Calculated properties

Formula, Space group, System, Theory, Remark, Result
Nb₅Si₂P, Fmmm, "substitutional Sb impurity at the P site, 1/4 substitution", r2SCAN+SOC, -, density of states within about 0.4 eV of the Fermi level 0.496 states/eV per atom
Pd7Sn7Pb, Pm, -, GGA-PBEsol, -, density of states within about 0.4 eV of the Fermi level 0.386 states/eV per atom; energy of mixing from Pd7Sn8 and Pd7Pb8 in the P2/m structure 8.263 meV/atom
Ru₂O₅, C2/c, "substitutional S impurity at the O site (site 2 of 3), 1/20 substitution", BLYP, -, density of states within about 0.4 eV of the Fermi level 0.643 states/eV per atom
Nb₈V, I4/mmm, -, OFR2, -, density of states within about 0.4 eV of the Fermi level 1.445 states/eV per atom
U2N2Te, I4/mmm, "C substituting for N, 1 in 10", SOGGA, -, density of states within about 0.4 eV of the Fermi level 1.588 states/eV per atom; spin polarisation near the Fermi level 86.84 %; net spin moment of the cell 18.96 μB; largest spin moment on one atom 1.861 μB
Ta₂N, P-31m, "substitutional Ag impurity at the Ta site, 1/18 substitution", GGA-PBEsol, -, density of states within about 0.4 eV of the Fermi level 0.361 states/eV per atom
Ca₂Rh₃CuSb₄, C222, "substitutional Hf impurity at the Ca site, 1/6 substitution", r²SCAN, -, density of states within about 0.4 eV of the Fermi level 0.487 states/eV per atom
La₂Ir₃ZnGe₄, C222, "neutral Ir monovacancy (5-fold site), 30 atoms/cell", r²SCAN, -, density of states within about 0.4 eV of the Fermi level 0.499 states/eV per atom
B1 NbC, -, "substitutional W impurity at the Nb site, 1/16 substitution", r2SCAN+SOC, -, density of states within about 0.4 eV of the Fermi level 0.357 states/eV per atom
VIr3, Pm-3m, "Sb substituting for V, 1 in 8", HSE06, -, density of states within about 0.4 eV of the Fermi level 0.345 states/eV per atom
In₃Ga₂Te₅, C2/m, "neutral Te-on-Ga antisite, 30 atoms/cell", HSE06, -, density of states within about 0.4 eV of the Fermi level 0.371 states/eV per atom
HfW₂TiSi₄, Pm, "substitutional Sb impurity at the Si site (site 1 of 4), 1/16 substitution", AM05, -, density of states within about 0.4 eV of the Fermi level 0.425 states/eV per atom
La₄CoNi₃O₁₀, P-1, -, GGA-PBEsol, -, density of states within about 0.4 eV of the Fermi level 0.371 states/eV per atom; spin polarisation near the Fermi level -62.54 %; largest spin moment on one atom 1.133 μB; energy of mixing from La2Ni2O5 and La2Co2O5 in the C2/c structure 12.82 meV/atom
Ti2ZnAl, P4/mmm, -, LDA, -, density of states within about 0.4 eV of the Fermi level 0.940 states/eV per atom
Ba₂CuO₃, Immm, "substitutional Ru impurity at the Cu site, 1/5 substitution", HSE06, -, density of states within about 0.4 eV of the Fermi level 0.020 states/eV per atom; spin polarisation near the Fermi level -1.81 %; net spin moment of the cell 4 μB; largest spin moment on one atom 1.858 μB
Mg2MnIr5B2, P4/mbm, "neutral B-on-Mn antisite, 40-atom cell", r²SCAN, not the ground state, density of states within about 0.4 eV of the Fermi level 0.329 states/eV per atom; spin polarisation near the Fermi level 20.56 %; net spin moment of the cell 9.912 μB; largest spin moment on one atom 3.581 μB